First-principles data

a shorted capacitor of wurtzite AlN (0001) between Ti-ended TiN(111) electrodes, 8 cation planes thick, rock-salt TiN strained to fit the film, abrupt single-domain model, with 1/3 N added for each outermost cation at its top interface, polarized away from the top interface / r2SCAN+rVV10 (remark: not checked against measurements; includes any change in the interface's reconstruction) / excess-N formation energy E_f relative to the stoichiometric interface (μN from N2 at 0 K, uncorrected): 0.29 eV per N added